Calculated properties

Compound & Symmetry & Theory & Energy of the lowest plasmon for the best-conducting or the mean polarisation [eV] \\
\hline
LiPdZn2 & Fm-3m, no. 225 & r²SCAN, for the best-conducting or the mean polarisation & 12.99 \\